Formula & Space group & System & Functional & Result \\
\hline
SiC & P-6m2, hexagonal & - & rev-vdW-DF2 & lowest optical phonon at the zone centre (negative if imaginary) 65.49 cm⁻¹ \\
AlMoRhCo & Pmmm, orthorhombic & at 7.5 GPa & PBE & lattice constant a 3.614 Å; lattice constant b 3.603 Å; lattice constant c 4.049 Å; density 8.967 g/cm³; mean distance to the nearest neighbour 2.552 Å; mean distance from the Al site to its 12 nearest neighbours 2.659 Å \\
Pb2ZrTiO6 & I4mm & +2% biaxial strain in the (100) plane & PBEsol & volume 14 Å³ per atom \\
MgScGaO$_{4}$ & R3m, rhombohedral & +0.5% uniaxial strain along [0001] & PBEsol & energy relative to the unstrained cell 0.117 meV/atom; uniaxial stress, positive in tension 0.852 GPa \\